Calculated properties

Q: What does harmonic transition-state theory on RPBE//rev-vdW-DF2 give for the dissociation of adsorbed CH3CH2CH2CH2 into adsorbed CH3CH2CH2CH and H on Ru(0001)?
A: The 200 °C forward rate constant, log10(k/s⁻¹) is 10.5, the 300 °C forward rate constant, log10(k/s⁻¹) is 10.9, the 400 °C forward rate constant, log10(k/s⁻¹) is 11.2 and the common logarithm of the rate constant of the back reaction in s⁻¹ per site, at 300 °C and unit coverages is 5.8.

Task: estimate the r2SCAN + spin-orbit coupling + Boltzmann transport with a constant relaxation time result for As2 Co1 Zr6 [P-62m] (at the r2SCAN equilibrium geometry) (remark: the same calculation in r2SCAN missed its lab check on Hall coefficients for a constant mean free path; so anisotropic that a polycrystal's value can lie far from the mean).
Answer: low-field Hall coefficient R0 for H ∥ a at T = 295 K -1.53 ×10⁻¹⁰ m³/C, low-field ordinary RH (295 K, H ∥ c) 4.69 ×10⁻¹⁰ m³/C and ordinary RH at 295 K (low-field limit, directional average, negative if electron-like) 0.542 ×10⁻¹⁰ m³/C

Q: What does rev-vdW-DF2 on r2SCAN+rVV10 geometries give for one HCl molecule in amorphous SiO2 with one OH group to six Si (modelled as Si36O75H6) (at one cell's lowest site, centred 2.49 Å from the nearest atom of the undisturbed glass, closest contact H to O 1.69 Å) (remark: not checked against measurements; the glass is a bond-switching model)?
A: The energy of solution from the gas phase (negative if energetically favourable) is -0.46 eV.

Task: estimate the CCSD(T)//PBE0-D3(BJ) result for the gas-phase reaction GeMe3(OMe) → GeMe2(OMe) + Me.
Answer: bond dissociation enthalpy at 298 K 338.4 kJ/mol

Task: estimate the r2SCAN+rVV10 result for the band of the bend of OH bonded to Ge (the higher in wavenumber of 2 such; 2 modes per cell) at the reacting site after the step O-H* + SiMe3(NMe2) → O-SiMe3* + HNMe2 on Ge(100)-(2×1) with 0.5 ML OH and 0.5 ML H (one of each on every dimer, OH all on one side of the row) (1.3 nm² supercell) (remark: not checked against measurements; this method's intensities are noisy on Si and Ge, and weak ones by twofold or more; the product may have lower forms).
Answer: IR band intensity per simulation cell (electric field along the surface normal) 110 km/mol

Task: estimate the HSE result for interstitial Au in alpha-quartz SiO2 [P3221] (in the lowest form on its migration path) (remark: a rival form or path lies close; not checked against measurements).
Answer: minimum principal component of the elastic dipole tensor, charge state +1, Fermi level at the valence band maximum (positive for expansion) 2.8 eV, intermediate principal value of the elastic dipole tensor (positive = expansive) for charge state +1, Fermi level at the VBM 3.5 eV and maximum eigenvalue of the elastic dipole tensor Pij for q = +1 and EF = E_VBM (positive = expansive) 6.6 eV

Q: What does unimolecular rate theory on PBE0-D3(BJ) give for gaseous SiHF3 (10 Pa in 100 Pa of N2) (remark: the same calculation in ωB97M-V missed its lab check on main-group rates)?
A: The decadic logarithm of the overall unimolecular decomposition rate by single-step reactions, in s⁻¹, at 100 °C is -35.0, the decadic logarithm of the overall unimolecular decomposition rate by single-step reactions, in s⁻¹, at 200 °C is -24.6, the decadic logarithm of the overall unimolecular decomposition rate by single-step reactions, in s⁻¹, at 300 °C is -17.9 and the decadic logarithm of the overall unimolecular decomposition rate by single-step reactions, in s⁻¹, at 400 °C is -13.2.

Task: estimate the ωB97M-V//r2SCAN+rVV10 result for WCl5/m-ZrO2(-111) (clean surface) (associative (non-dissociative) adsorption at 0.75 nm⁻²) (remark: not checked against measurements; at best metastable, as a reacted form is lower in r2SCAN+rVV10).
Answer: adsorption energy E_ads (negative = exothermic) -3.96 eV

Task: estimate the r²SCAN result for Sn on Nb's site in Nb [Im-3m] (remark: the same calculation in PBEsol missed its lab check).
Answer: triply degenerate eigenvalue of the elastic dipole tensor (> 0 for dilatation of the crystal) 3.2 eV

Q: What does r²SCAN give for a Zn atom (bonded to 3 O; 3.90 Å from the defect) at an O vacancy holding one H (charge -1; as H on metal; the missing O was bonded to 2 In and 1 Ga; nearest metals Ga at 1.8 Å, In at 2.2 Å, Zn at 2.7 Å, Ga at 3.0 Å and In at 3.2 Å) in low-density a-InGaZnO4 model with ρ = 4.75 g·cm⁻³ (remark: such values missed their lab check; a learned potential made the glass; it may ionize in a larger cell; metals trap two of the electrons, and in HSE06 such forms are almost never as stable as charge +1)?
A: The ⁶⁷Zn quadrupolar coupling constant C_Q is 49.4 MHz and the ηQ is 0.66.

Task: estimate the RPBE//rev-vdW-DF2 result for the reaction Ti(N(CH3)2)* + H* → Ti* + HN(CH3)2* on Si-terminated TiSi(210) (axes b < c < a) (remark: this method puts whole depositions too far uphill).
Answer: reaction energy at infinite separation of the adsorbed species 0.36 eV

Q: What does r2SCAN ΔSCF on r2SCAN+rVV10 geometries give for a Si atom (in CH3Cl2Si; bonded to C and 2 Cl, and to O of the surface) of reacted SiMeCl3 (split into CH3Cl2Si (on Ir and O) and Cl (on Ir)) on Ir(111), with a quarter layer of O in fcc hollows (2×2) (coverage 0.98 per nm²) (remark: its lab check passed, but had no case like this; other products may be lower)?
A: The EB(Si 2p3/2) (EF = 0, calibrated to one experimental line) is 101.39 eV.

Task: estimate the ωB97M-V/SMD//B3LYP-D4 result for the Ge-Si bond-breaking step in wet etching of SiGe (modeled by the Ge(SiH3)2(OH)-SiH3 cluster) by liquid water (direct reaction in pure water with 3 more waters included explicitly, no intermediate adduct) (remark: this method missed its lab check; the change with temperature is unreliable; ωB97M-V's barriers for Ge and SiGe are far above those from measured etch rates).
Answer: Gibbs free energy of activation ΔG‡ at 80 °C for the greatest climb from the reactants or any previously reached minimum 173.0 kJ/mol, log10 k (Eyring, per bond, k in s⁻¹, 80 °C, pure water) -12.7, Gibbs free energy of activation ΔG‡ at 160 °C for the greatest climb from the reactants or any previously reached minimum 185.9 kJ/mol and log10 k (Eyring, per bond, k in s⁻¹, 160 °C, pure water) -9.5

Q: What does GGA-PBEsol give for the La_Si defect in beta-Si3N4 (charge state -1, La relaxed off-center, resembling an interstitial–vacancy pair) (remark: its small supercell probably lowers the symmetry)?
A: The on-site spring constant k_min of lanthanum in the most compliant direction is 8.9 eV/Å², the on-site force constant of La along the intermediate principal axis is 14.3 eV/Å² and the on-site spring constant k_max of lanthanum in the direction of greatest stiffness is 26.0 eV/Å².

Task: estimate the transition-state theory on rev-vdW-DF2//r2SCAN+rVV10 result for the reaction C5H9O2* + H2 → tBuCOOH + H* at a full inhibitor layer of pivalic acid (bound by tBuCOOH + OH* → C5H9O2* + H2O; 3.6 per nm²) on amorphous Al2O3 with 7.2 OH per nm² (1.11 nm² cell, gas at 10 Pa) (remark: r2SCAN+rVV10 missed its lab check on layers' densities and losses; one patch of a glass that a learned potential made; the slab has a lower form).
Answer: Arrhenius desorption energy E_des of the gaseous product, T = 250 °C 0.97 eV and common logarithm of k_des in s⁻¹ for the volatile product at 250 °C 9.9

Task: estimate the transition-state theory on r2SCAN+rVV10 result for a single tungsten adatom on Mo(110) whose surface layer is a quarter In (remark: not checked against measurements; the added element's arrangement is assumed; the prefactor is assumed, and may be tenfold off).
Answer: exchange frequency per pathway with a surface atom at 25 °C 3.3e-28 s⁻¹, exchange frequency per pathway with a surface atom at 100 °C 4.4e-20 s⁻¹, exchange frequency per pathway with a surface atom at 250 °C 8e-11 s⁻¹ and exchange frequency per pathway with a surface atom at 400 °C 1.1e-05 s⁻¹

Task: estimate the optB88-vdW//PBE0-D3(BJ) result for the gas-phase reaction Ni(EtCp)2 → Ni(EtCp) + EtCp (remark: not checked against measurements).
Answer: enthalpy change for the reaction at 298 K 343.0 kJ/mol

Task: estimate the HSE result for nitrogen vacancy near the Al2O3/GaN(0001) interface (in GaN, 6.2 Å from interface 2 (GaN (000-1), N face, against Al2O3), 4 Ga neighbours) (remark: one site in one model; this method missed its lab check).
Answer: vertical transition level relative to the valence band maximum of GaN, q = 0 → -1 3.82 eV, energy gained by relaxing the defect in charge state -1 from the geometry of charge state 0 0.71 eV, vertical transition level relative to the valence band maximum of GaN, q = -1 → 0 2.33 eV, energy gained by relaxing the defect in charge state 0 from the geometry of charge state -1 0.77 eV and mass-weighted displacement ΔQ between charge states 0 and -1 3.0 amu^½ Å

Q: What does DFT-LDA give for wz-Al0.75Sc0.25N with a cation-site Y concentration of 16.7% (zero stress, one Al28Sc12Y8N48 special quasirandom structure (SQS)) (remark: the same calculation in r2SCAN+rVV10 missed its lab check)?
A: The ε∞,⊥ is 5.69 and the optical dielectric constant along the c-axis is 5.92.

Task: estimate the vdW-DF2 result for Ta(NMe2)5 adsorbed on TiN(111), with a full layer of O in the places of the next N (coverage 0.68 per nm², intact) (remark: not checked against measurements; partly dissociated, with a bond stretched by over 18%; an idealized termination; a bond of the surface opens).
Answer: adsorption energy E_ads (negative = exothermic) -2.22 eV

Task: estimate the ωB97M-V//ωB97X-D3(BJ) result for gaseous PdF4 (name: palladium tetrafluoride) (remark: a ground state's spin is unsure).
Answer: energy of the optimised cation (weakly bound fragments) relative to the cation at the neutral geometry -0.40 eV

Q: What does rev-vdW-DF2//r2SCAN+rVV10 give for the reaction In* + 3 F* + 2 H2(g) → In vacancy + InH2F(g) + 2 HF(g) at a top In atom (originally bonded to 3 O and 3 F) on fluorinated In2O3(111) surface of the bixbyite phase at a F coverage of 3.4 nm⁻² (surface unit cell of 1.78 nm²) (remark: r2SCAN+rVV10 missed its lab check on which materials etch)?
A: The overall ΔE per removed atom is 6.04 eV.

Q: What does transition-state theory on HSE06-D3(BJ)//r2SCAN+rVV10 give for the reaction Cl* + H* → HCl(g) (recombinative desorption; both atoms leave one Si atom) with both atoms from the first of two neighbouring top atoms that aren't dimerised (SiH-Cl and SiH-H) on otherwise H-passivated Si(001) 2×1 strained +3.0% in plane (surface cell area 2.51 nm²) (remark: r2SCAN+rVV10 missed its lab check on barriers)?
A: The log10(k/s⁻¹) at 400 °C is -6.2, the log10(k/s⁻¹) at 600 °C is -1.6, the log10(k/s⁻¹) at 800 °C is 1.3 and the log10(k/s⁻¹) at 1000 °C is 3.3.

Task: estimate the RPBE//rev-vdW-DF2 result for CFCOH adsorbed on Cu(111) (remark: the same calculation in rev-vdW-DF2 missed its lab check).
Answer: E_ads (negative if bound) -1.83 eV and formation energy referenced to gas-phase H2O, CH4, HF and H2 5.54 eV